Simulation summary

CaSb (P63/mmc) by r²SCAN+SOC => mean atomic volume 32.6 Å³/atom
InAl2Cu3Y3 (Amm2) by DFT (r2SCAN) => mean atomic volume 19.7 Å³/atom
Ni5Rh4Cr4 (I4/m) by PET-OMat-S (machine-learned potential) => mean atomic volume 12.3 Å³/atom
HfTi3V2Ta4C10 (Pm) by DFT (r2SCAN) => mean atomic volume 10.5 Å³/atom
InSc2F7 (Cmmm) by SevenNet-0 (machine-learned potential) => mean atomic volume 15.0 Å³/atom
Pb2SnTeO4Br2 (Amm2) by MACE-MPA-0 (machine-learned potential) => mean atomic volume 21.0 Å³/atom
Fe6Cr2V (Immm) by MACE-MPA-0 (machine-learned potential) => mean atomic volume 11.9 Å³/atom
Sn3Se4 (C2/m) by DFT (PBEsol) => mean atomic volume 27.3 Å³/atom